First-principles data

According to r2SCAN+rVV10, cubic Ba$_2$MgWO$_6$ (111) with a fcc Al (111) overlayer, fit 2 has a shortest film–substrate distance of 1.86 angstrom and an interfacial dipole shift of 3.16 eV.

At the r2SCAN+rVV10 level, P42/mnm TaO2(100) on Fm-3m HfO2(110) shows a shortest film–substrate distance of 1.89 angstrom and an interfacial dipole shift of 2.56 eV.

According to r2SCAN+rVV10, orthorhombic SrBi$_2$Ta$_2$O$_9$ (100) with a rhombohedral La$_4$Ti$_3$O$_{12}$ (10-14) overlayer has a shortest film–substrate distance of 2.09 angstrom and an interfacial dipole shift of -1.73 eV.

At the r2SCAN+rVV10 level, cubic Ar (110) with a tetragonal HfH$_2$ (101) overlayer shows a shortest film–substrate distance of 3.26 angstrom and an interfacial dipole shift of 0.189 eV.

At the r2SCAN+rVV10 level, rhombohedral LaAlO$_3$ (01-12) with an orthorhombic NiGe (001) overlayer shows a shortest film–substrate distance of 1.84 angstrom.

According to r2SCAN+rVV10, rhombohedral BaGeF$_6$ (01-12) with a hexagonal Hf (10-10) overlayer has a shortest film–substrate distance of 2.04 angstrom and an interfacial dipole shift of 0.487 eV.

At the r2SCAN+rVV10 level, cubic CdSe (100) with a fcc Pd (100) overlayer shows a shortest film–substrate distance of 2.39 angstrom and an interfacial dipole shift of -1.06 eV.

At the r2SCAN+rVV10 level, zircon-type HfSiO$_4$ (100) with a tetragonal NbP (101) overlayer shows a shortest film–substrate distance of 2.10 angstrom and an interfacial dipole shift of 0.147 eV.